Computed values

[rev-vdW-DF2] CH3NCO adsorbate on Cu(111): change in zero-point energy upon adsorption = 0 eV, Bader net charge Q_ads = -0.57 e, ΔWF on adsorption, 0.9 nm² per adsorbate = 0.09 eV, top harmonic vibrational frequency of the adsorbed species = 3015 cm⁻¹
[rev-vdW-DF2] C(CH2CH3)CH2CH2CH2CH2CH ring adsorbed on Mo(321): change in zero-point energy upon adsorption = -0.07 eV, Bader net charge Q_ads = -0.62 e, ΔWF on adsorption, 1.11 nm² per adsorbate = -0.81 eV, top harmonic vibrational frequency of the adsorbed species = 2987 cm⁻¹
[rev-vdW-DF2] CHCOH adsorbate on Ir(211): change in zero-point energy upon adsorption = 0.1 eV, Bader net charge Q_ads = -0.26 e, ΔWF on adsorption, 1.09 nm² per adsorbate = -0.16 eV, top harmonic vibrational frequency of the adsorbed species = 3549 cm⁻¹
[rev-vdW-DF2] Ru(cymene)(tmm) adsorbed on Ru(0001), cymene: p-cymene, tmm: trimethylenemethane: change in zero-point energy upon adsorption = -0.13 eV, Bader net charge Q_ads = -0.06 e, ΔWF on adsorption, 1.59 nm² per adsorbate = -1.17 eV, top harmonic vibrational frequency of the adsorbed species = 3120 cm⁻¹
[rev-vdW-DF2] tmeda adsorbed on Ni/Si-terminated NiSi(010) (axes b < a < c), tmeda: tetramethylethylenediamine: change in zero-point energy upon adsorption = 0.09 eV, Bader net charge Q_ads = -0.04 e, ΔWF on adsorption, 1.16 nm² per adsorbate = -1.96 eV, top harmonic vibrational frequency of the adsorbed species = 3030 cm⁻¹
[rev-vdW-DF2] SiBr(CH3)3 adsorbed on W(110): change in zero-point energy upon adsorption = 0 eV, Bader net charge Q_ads = 0.00 e, ΔWF on adsorption, 1.14 nm² per adsorbate = -1.19 eV, top harmonic vibrational frequency of the adsorbed species = 3034 cm⁻¹
[rev-vdW-DF2] Co(acac)3 adsorbed on Co/Si-terminated CoSi(100), acac: acetylacetonate: change in zero-point energy upon adsorption = -0.06 eV, Bader net charge Q_ads = -0.84 e, ΔWF on adsorption, 1.56 nm² per adsorbate = -1.35 eV, top harmonic vibrational frequency of the adsorbed species = 3120 cm⁻¹
[rev-vdW-DF2] (110)-oriented NiAl with Al(CH3CH(CH2)CH3)2Cl adsorbed on its Al/Ni-terminated surface: change in zero-point energy upon adsorption = -0.04 eV, Bader net charge Q_ads = -0.24 e, ΔWF on adsorption, 1.64 nm² per adsorbate = -0.07 eV, top harmonic vibrational frequency of the adsorbed species = 3020 cm⁻¹
[rev-vdW-DF2] SiF3N(CH3)2 adsorbate on the Si termination of hexagonal MoSi2(10-11): change in zero-point energy upon adsorption = 0.02 eV, Bader net charge Q_ads = -0.04 e, ΔWF on adsorption, 1.07 nm² per adsorbate = -0.18 eV, top harmonic vibrational frequency of the adsorbed species = 3015 cm⁻¹
[rev-vdW-DF2] NH3 adsorbed on Ni(111): change in zero-point energy upon adsorption = 0.1 eV, Bader net charge Q_ads = 0.14 e, ΔWF on adsorption, 0.85 nm² per adsorbate = -1.09 eV, top harmonic vibrational frequency of the adsorbed species = 3429 cm⁻¹
[rev-vdW-DF2] SiO adsorbate on Rh(111): change in zero-point energy upon adsorption = 0.05 eV, Bader net charge Q_ads = 0.45 e, ΔWF on adsorption, 1.01 nm² per adsorbate = 1.08 eV, top harmonic vibrational frequency of the adsorbed species = 1142 cm⁻¹
[rev-vdW-DF2] SiH2Cl2 adsorbed on Si/Ti-terminated C54-TiSi2(131) (axes a < b < c) (remark: some starts fell apart, so it may be short-lived): change in zero-point energy upon adsorption = -0.05 eV, Bader net charge Q_ads = -0.87 e, ΔWF on adsorption, 1.11 nm² per adsorbate = 0.53 eV, top harmonic vibrational frequency of the adsorbed species = 2104 cm⁻¹